compound; case; method; remark; C_Q(⁶⁷Zn) [MHz]
amorphous InGaZnO4 of low density (4.75 g/cm³); "Zn atom (bonded to 4 O; 2.81 Å from the defect) at an O vacancy holding two H (charge +2; as one H on metal and a hydroxyl; the missing O was bonded to 1 Ga and 2 Zn; nearest metals Ga at 1.8 Å, Zn at 2.5 Å, Zn at 2.8 Å, In at 3.1 Å and Ga at 3.7 Å)"; HSE06 on r2SCAN geometries; "such values missed their lab check; a learned potential made the glass"; 25.9